[HSE06] InGa2P2Sb in Imm2, (010) surface, 10.3 Å film: VBM depth below vacuum = 4.72 eV